Computed values

At the HSE06 level, interstitial hydrogen close to the interface of o-Hf₀.₅Zr₀.₅O₂(100) with amorphous SiO₂ (2.3 Å into the orthorhombic Hf0.5Zr0.5O2 from interface 1, bonded to 1 O at charge +1, bonded to 1 Si at charge -1) (remark: one site in one model; a metastable level; the H stays a proton, with its electrons on the stack's own atoms; its depth differs with its charge; this method missed its lab check; includes rebonding) shows an optical charge transition level from 0 to +1 with respect to the VBM of orthorhombic-phase Hf₀.₅Zr₀.₅O₂, positive upward of 3.62 eV, a relaxation energy after the vertical transition from charge 0 to +1 of 1.62 eV and a configuration coordinate displacement ΔQ for the +1/0 transition of 8.2 amu^½ Å.